Calculated properties

FeC$_{6}$N$_{6}$H$_{8}$O$_{2}$ (C2/m, No. 12), Si$_\text{N}$ (next to 2 C), 1-in-12 replacement
functional: vdW-DF2
net spin moment of the cell: 9 μB
largest spin moment on one atom: 3.687 μB

AlP(001) (P4$_{2}$/mnm, No. 136), 7.8 Å thick layer
functional: TASK
ionization energy: 6.08 eV

HgCd$_{3}$S$_{2}$Te$_{2}$(11$\bar{2}$0) (P3m1, No. 156), 10.9 Å thick layer
functional: BEEF-vdW
remark: doubtful: it includes the strain energy of another functional's geometry
surface energy: 0.16 J/m²

Cu$_{3}$Ni$_{4}$Ti(100) (I4/mmm, No. 139), 3.6 Å thick layer
functional: DFT-r2SCAN
density of states within about 0.2 eV of the Fermi level: 0.660 states/eV per atom

PtRu(10$\bar{1}$1) (R$\bar{3}$m, No. 166), 4.7 Å thick layer
functional: r2SCAN+SOC
remark: doubtful: it includes the strain energy of another functional's geometry
surface energy: 2.27 J/m²

HfSeTe (Cm, No. 8), atomically thin sheet, 2-layer
functional: rVV10
cleavage energy: 0.40 J/m²

Ga$_{2}$NiRh$_{3}$(11$\bar{2}$0) (P$\bar{3}$m1, No. 164), 8.4 Å thick layer
functional: r2SCAN+rVV10
density of states within about 0.2 eV of the Fermi level: 0.549 states/eV per atom
spin polarisation near the Fermi level: -42.04 %
largest spin moment on one atom: 1.044 μB

Na4InBr5 (I4/m), (100) surface, 14.4 Å film
functional: sX-LDA
electron affinity: 2.18 eV

ZnCdMg$_{6}$O$_{8}$ (C2/m, No. 12), Va$_\text{O}^{×}$ (site 2 of 4), 32-atom cell, chemical potentials of the pure elements
functional: r2SCAN+D4
formation energy: 5.08 eV

C$_{3}$N (Cmmm, No. 65), Va$_\text{N}^{×}$, 32-atom supercell
functional: rev-vdW-DF2
remark: doubtful: differences from other cells or methods may come from unequal k-meshes, smearings or other settings
largest spin moment on one atom: 1.915 μB

Pd$_{6}$FeY (P4/mmm, No. 123), Va$_\text{Fe}^{×}$, 32-atom supercell
functional: DFT-r2SCAN
density of states within about 0.4 eV of the Fermi level: 0.719 states/eV per atom
spin polarisation near the Fermi level: -21.03 %
net spin moment of the cell: 13.89 μB
largest spin moment on one atom: 3.659 μB

sodalite-type Al$_{6}$Cd$_{4}$O$_{12}$S, Va$_\text{Cd}^{×}$, 46-atom supercell
functional: DFT-PBEsol
calculated widest gap near the Fermi level: 2.609 eV
calculated gap between filled and empty levels: 0.000 eV

Co$_{8}$Ge (I4/mmm, No. 139), Ge$_\text{Co}^{×}$ (next to 11 Co and 1 Ge), supercell size: 27 atoms, chemical potential limit: Co-rich
functional: DFT-r2SCAN
formation energy: 0.70 eV

Mn$_{6}$GeSi (Pm$\bar{3}$, No. 200)
functional: DFT-HSE06
remark: doubtful: the result may owe much to the strain of another method's geometry
density of states within about 0.4 eV of the Fermi level: 0.390 states/eV per atom
spin polarisation near the Fermi level: -25.94 %
largest spin moment on one atom: 3.510 μB

Ga$_{2}$Na$_{2}$GeSe$_{6}$ (Fdd2, No. 43), In$_\text{Ge}$, 1-in-4 replacement
functional: DFT-PBEsol
remark: doubtful: the moment doesn't fit the electron count, so bands are partly filled on this k-mesh
calculated widest gap near the Fermi level: 1.644 eV
calculated gap between filled and empty levels: 0.000 eV

VNb$_{4}$C$_{5}$(110) (C2/m, No. 12), 8.8 Å thick layer
functional: DFT-r2SCAN
mean distance to the nearest neighbour: 2.066 Å
distance between the film's outermost nuclei: 7.946 Å
shortest distance between two atoms: 1.889 Å